Crystal, Symmetry, System, Theory, Remark, Theoretical band gap [eV]
Zr3Ti6CN2, C2/m, -, DFT-r2SCAN, -, 0.00
Ca5Se4Te, I4/m, -2% biaxial strain parallel to (001), DFT-HSE06, -, 2.73
InBN2, P-4m2, 4.5 GPa, HSEsol, -, 2.02
Li3As, P63/mmc, -, MVS, -, 1.24
Ag2HgGeTe3S, Cm, -, evGW0@r2SCAN, -, 0.71
Mg3Sc4Cu, P4/mmm, -, DFT (LDA), -, 0.00
BiIn2ScTe6, Cm, -, rev-vdW-DF2, doubtful: the gap is so narrow that the bands may be crossed or inverted, 0.08
TlBr2I, C2/m, -, DFT-HSE06, -, 2.48